DFT results

formula	space group	case	theory	result
Ta4Mo	R-3m	(0001) surface, 4.7 Å film	PBEsol	work function Φ 3.76 eV
TaMoCo3Al7	P1	-	r2SCAN	unit cell dimension a 4.840 Å; b-axis length 4.840 Å; c-axis length 8.760 Å